Computed values

formula; symmetry; theory; ΔEg (smallest vertical gap minus band gap, HSE06 with SOC) [eV]; SOC-induced band gap narrowing (HSE06) [eV]
ZrSi; F-43m; HSE06 with spin-orbit coupling; 0.00; 0.06
CdIn2SiTe4; I-42m; HSE06 with spin-orbit coupling; 0.01; 0.03
CuGa2AsSe2; I-4m2; HSE06 with spin-orbit coupling; 0.00; 0.08
BiMgO₃; R3, #146; HSE06 with spin-orbit coupling; 0.65; 0.00
sulvanite-type copper vanadium telluride; -; HSE06 with spin-orbit coupling; 0.31; 0.10
MgTeSe; Pmn21; HSE06 with spin-orbit coupling; 0.00; 0.12
ThCuPSe; P3m1; HSE06 with spin-orbit coupling; 0.51; 0.05